When molybdenum thermal ALD on the Mo(110) surface by alternating Mo(C$_{6}$H$_{6}$)$_{2}$ and CH$_{3}$CH(CH$_{3}$)OH pulses (doses: 10 Pa for 2 s then 100 Pa for 10 s, with 5 s purges) is calculated with a mean-field microkinetic model on RPBE//rev-vdW-DF2 (worse than guessing on published processes) (remark: this model missed its lab check; the model has no sink for the precursor's carbon, so any that stays limits growth; self-limited growth, with solid Mo2C favoured; growth that counts as self-limited may still rise with the dose), the net GPC (Mo, 200 °C) is 3.6 atoms/nm².